Cu$_{2}$GeTe$_{4}$ (I$\bar{4}$2m, tetragonal) was studied in r²SCAN+rVV10, where its volume per atom equals 27.3 Å³ per atom.
Within r²SCAN, Co$_{6}$MoV (P$\bar{6}$m2, hexagonal) is found to have a mean interband ε″ (800–2500 nm) of 52.
Within r²SCAN+U+rVV10, SnMnKCl$_{5}$ (C2/c, monoclinic) is found to have a mean Bader charge on potassium atoms of 0.88 e, a mean Bader charge on manganese atoms of 1.41 e, a mean Bader charge on tin atoms of 1.36 e and a mean Bader charge on chlorine atoms of -0.73 e.
Rh$_{2}$FeV (P4/mmm, tetragonal) was studied in r²SCAN, where its volume per atom equals 13.3 Å³ per atom.
Cu$_{6}$SrP$_{2}$ (P4/mmm, tetragonal) was studied in r²SCAN, where its mean Sr Bader volume equals 18.5 Å3, its mean Cu Bader volume equals 12.4 Å3 and its mean P Bader volume equals 21.7 Å3.
cobalt dititanate (Cmcm, orthorhombic) was studied in r²SCAN+U shifted to the HSE06 gap, where its direct absorption onset at α = 1 μm⁻¹ equals 3.58 eV, its theoretical absorption onset energy minus bandgap equals 0.40 eV, its direct absorption onset at α = 10 μm⁻¹ equals 4.07 eV, its direct-transition absorption coefficient α(589 nm) equals 0.00 per μm and its ideal solar cell efficiency η (thickness L = 0.5 μm, direct absorption) equals 1.1 %.
CaInSb (I4/mmm) was studied in r²SCAN+rVV10, where its enthalpy of formation equals -0.68 eV/atom.
Within r²SCAN+U, PdNiBa$_{2}$O$_{5}$ (Cmc2$_{1}$, orthorhombic) is found to have a magnetic moment of 0.29 μB/atom.
Within r²SCAN shifted to the HSE06 gap, La$_{3}$O$_{3}$Se (R$\bar{3}$, rhombohedral) is found to have a theoretical absorption onset energy minus bandgap of 0.24 eV, a direct absorption onset at α = 10 μm⁻¹ of 1.07 eV, a direct-transition absorption coefficient α(589 nm) of 24 per μm and an ideal solar cell efficiency η (thickness L = 0.5 μm, direct absorption) of 19.8 %.
BiCuSrAs (P4/nmm, tetragonal) was studied in r²SCAN+rVV10, where its principal component of the electric field gradient at the arsenic site equals 3.04 ×10²¹ V/m², its EFG asymmetry (As) equals 0.00, its modulus of the arsenic nuclear quadrupole coupling e²Qq/h equals 22.9 MHz and its highest nuclear quadrupole resonance frequency of arsenic equals 11.4 MHz.
Within r²SCAN, Ac$_{2}$BrF$_{5}$ (Immm, orthorhombic) is found to have a 2p-projected electron count per F site in the occupied bands of 5.4 and a VBM-referenced center of mass of the occupied F 2p partial DOS of -2.77 eV.
Within HSE, PuAgKSe$_{3}$ (Cmcm, orthorhombic) is found to have a theoretical VBM–CBM gap of 0.95 eV.
VInMnF$_{6}$ (C2, monoclinic) was studied in r²SCAN+U, where its shortest V–F distance equals 1.91 angstrom, its shortest Mn–F distance equals 2.11 angstrom and its shortest In–F distance equals 2.66 angstrom.
ZnFeLa$_{4}$ (C2/c, monoclinic) was studied in r²SCAN, where its shortest La–Fe distance equals 2.89 angstrom and its shortest La–Zn distance equals 3.23 angstrom.
Within r²SCAN, Zn$_{3}$Ir$_{2}$Sr$_{3}$ (Cmcm, orthorhombic) is found to have an unscreened Drude ħω_p of 2.73 eV, a minimum Drude plasma frequency over polarization directions of 2.06 eV, a position of the lowest plasmon resonance of 6.42 eV, a LSPR quality factor −ε′/ε″ (λ = 633 nm) of 0.07, a solar absorptance α$_{s}$ (opaque) of 46 % and a daylight transmittance of a 10 nm film of 28 %.
Within r²SCAN, SnRhU (P$\bar{6}$2m, hexagonal) is found to have a mean U Bader volume of 21.4 Å3, a mean Rh Bader volume of 21.4 Å3 and a mean Sn Bader volume of 21.4 Å3.
GaCuSeS (I2$_{1}$2$_{1}$2$_{1}$, orthorhombic) was studied in r²SCAN, where its energy above the convex hull equals 8 meV per atom, its cohesive energy equals 3.69 eV/atom and its ρ equals 5.04 g cm⁻³.
Within r²SCAN, Zn$_{10}$YSr (Pmmm, orthorhombic) is found to have a real relative permittivity (n² − k²) at 633 nm of -1.6 and an imaginary part of the dielectric constant at a wavelength of 633 nm of 26.
VNb$_{3}$Ta (C2/m, monoclinic) was studied in r²SCAN, where its ω$_{p}$ equals 4.15 eV, its rms band velocity at the Fermi level equals 3.30 ×10⁵ m/s, its ρλ equals 10.4 ×10⁻¹⁶ Ω m², its lowest plasma frequency ω$_{p}$ equals 3.98 eV, its maximum plasma frequency equals 4.46 eV and its best-axis ρλ equals 8.95 ×10⁻¹⁶ Ω m².
Cs$_{4}$HBrCl$_{2}$ (P2/m, monoclinic) was studied in HSE, where its theoretical VBM–CBM gap equals 4.30 eV.
Zr$_{2}$HfScN (P4/mmm, tetragonal) was studied in r²SCAN, where its interband contribution to ε$_{2}$ at 3 eV equals 18 and its interband contribution to ε$_{2}$ at 5 eV equals 6.0.
YTb$_{2}$Li$_{3}$S$_{6}$ (C2/m, monoclinic) was studied in r²SCAN (remark: 4f levels left out), where its energy above the convex hull equals 0.0 meV per atom and its ρ equals 4.18 g cm⁻³.
Ga$_{4}$PdBa (Pmma, orthorhombic) was studied in r²SCAN, where its ρλ along the worst axis equals 22.7 ×10⁻¹⁶ Ω m².
Within r²SCAN+rVV10, Y$_{2}$LaCs$_{3}$S$_{6}$ (C2/m, monoclinic) is found to have a principal component of the electric field gradient at the lanthanum site of 7.61 ×10²¹ V/m², an EFG asymmetry (La) of 0.05, a modulus of the lanthanum nuclear quadrupole coupling e²Qq/h of 37.9 MHz, a highest nuclear quadrupole resonance frequency of lanthanum of 8.12 MHz, a principal component of the electric field gradient at the yttrium site of 2.24 ×10²¹ V/m² and an EFG asymmetry (Y) of 0.04.